Calculated properties

Ir at the Σ3 (111)[1-10] symmetric tilt grain boundary of bcc Mo, Mo substitutional site, 1.9 Å off the boundary plane, 1 solute/0.69 nm² | r2SCAN (remark: this method missed its lab check) | ΔE_seg (bulk Mo substitutional reference, negative = exothermic segregation) -0.57 eV